ZrSi4C5 (I-4)
functional: GFN1-xTB (tight binding)
mean atomic volume: 12.1 Å^3/atom

BiSb3STe5 (Pm), +1.2% strain applied along the [001] axis
functional: rVV10
ΔE vs. the undeformed cell: 0.416 meV/atom
longitudinal stress in uniaxial tension (+) or compression (−): 0.329 GPa

CsTl2I3 (P-3m1), cell parameters taken from CsK2I3
functional: PBEsol
remark: without LO-TO splitting
highest Γ-point phonon frequency: 77 cm-1

Ta2W2Mo (I4mm)
functional: r²SCAN
ΔH_f: -0.14 eV atom⁻¹

SrMg2TeO6 (R-3), at 10 GPa
functional: LDA
theoretical direct gap E_g,dir: 4.092 eV

CdI2-type vanadium ditelluride
functional: HSE12s
highest spin moment of any atom: 1.968 μB

Pb3Ge5 (Pmm2), cell parameters taken from Sn3Ge5
functional: LDA
DOS near E_F (about ±0.2 eV): 0.151 states/eV per atom

Mg6S5Se (C2/m)
functional: HISS
theoretical electronic band gap: 4.10 eV